First-principles data

## Y3CuO6(110) surface (No. 2), 8.6 Å thin film
HISS results
IP: 7.04 eV

## Sc2Se3 (No. 15), neutral Se self-interstitial, periodic cell with 30 atoms
SCAN+rVV10 results
calculated largest energy gap near the Fermi level: 0.977 eV
calculated occupied-unoccupied gap: 0.977 eV
measured: undoped Sc2Se3 (Fddd): band gap = 2.13 eV

## BeCdSSe(11-20) surface (No. 156), 5.7 Å thin film
DFT-PBEsol results
E_surf: 0.18 J/m^2

## CrPt6Au (No. 123), Zn on the Pt site (next to 4 Au and 8 Pt), 1/24 substitution
DFT-PBEsol results
substitution energy E_sub: -0.97 eV

## La2PdCu3Sn4 (No. 21), Bi on the Sn site (site 2 of 3), 1/12 substitution
DFT-r2SCAN results
D(E) averaged from about 0.4 eV below to about 0.4 eV above E_F: 0.414 states/eV per atom

## MgLaRhGe2 (No. 119)
DFT-HSE06 results
remark: doubtful: it includes the strain energy of another functional's geometry
formation energy from the elements: -0.84 eV atom⁻¹

## Rh, substitutional Gd dopant, 1/27 substitution
DFT-r2SCAN results
substitution energy E_sub: -0.47 eV

## La2Ir2RhHg (No. 12)
DFT-PBEsol results
D(E) averaged from about 0.4 eV below to about 0.4 eV above E_F: 0.701 states/eV per atom
Γ-point frequency of the computational cell's topmost phonon branch: 227.6 cm^-1
mixing enthalpy with respect to R-3m La2Rh3Hg and R-3m La2Ir3Hg: -2.047 meV atom⁻¹

## TiPt3(100) surface (No. 139), 3.9 Å thin film
MEAM (force field) results
E_surf: 2.80 J/m^2

## AgS2 (Fmmm), Hg substituting for Ag, 1 in 10
DFT-r2SCAN results
D(E) averaged from about 0.4 eV below to about 0.4 eV above E_F: 0.179 states/eV per atom

## CdZn5SeTe5 (No. 156), I on the Se site, 1/4 substitution
r2SCAN50 results
remark: doubtful
calculated largest energy gap near the Fermi level: 1.789 eV
net spin magnetic moment per cell: 1 μ_B

## MgAl2O4 (I41/amd), Fe substituting for Mg, 1 in 4
DFT-PBEsol results
net spin magnetic moment per cell: 4 μ_B
largest local spin magnetic moment μ_spin: 3.461 μ_B

## LiTlZnSe2 (No. 12), neutral Tl antisite on the Zn site, periodic cell with 30 atoms
DFT-PBEsol results
remark: doubtful
net spin magnetic moment per cell: 0.303 μ_B
largest local spin magnetic moment μ_spin: 0.042 μ_B

## WTi2IrO8 (No. 35), neutral vacancy on the O sublattice (site 4 of 4), periodic cell with 24 atoms
DFT-HSE06 results
D(E) averaged from about 0.4 eV below to about 0.4 eV above E_F: 0.031 states/eV per atom

## Fe2Pt3(010) surface (No. 43), 9.7 Å thin film
DFT-HSE06 results
remark: doubtful: it includes the strain energy of another functional's geometry
E_surf: 1.76 J/m^2

## Co2NiAl5 (No. 166), Hg on the Al site (site 3 of 3), x_Hg = 20%
DFT (LDA) results
D(E) averaged from about 0.4 eV below to about 0.4 eV above E_F: 0.880 states/eV per atom
spin polarization around the Fermi energy: -43.53 %
net spin magnetic moment per cell: 2.983 μ_B
largest local spin magnetic moment μ_spin: 1.224 μ_B